formula  case  method  remark  result
Ir(111)-(2×2)-O (θ = 1/4, fcc sites)  C atom (in C2H3O; bonded to O and C, and to O of the surface) of reacted acetic acid (split into C2H3O (on Ir and O) and OH (on Ir)), coverage 0.98 per nm²  PBEsol ΔSCF on r2SCAN+rVV10 geometries  other products may be lower  C 1s BE (vs. E_F, one-point calibration to experiment) 287.00 eV
(OH + H)/Si(100)-(2×1) (one pair per dimer, all OH on one side of the row)  C atom (bonded to 3 H and N; one of 8 alike) of intact adsorbed Zr(NMe2)4, coverage 0.85 per nm²  r2SCAN ΔSCF on r2SCAN+rVV10 geometries  its lab check passed, but had no case like this; at best metastable, as a reacted form is lower  binding energy E_b of the carbon 1s level with respect to the vacuum level of the surface without adsorbates (calibrated to one measured line) 289.58 eV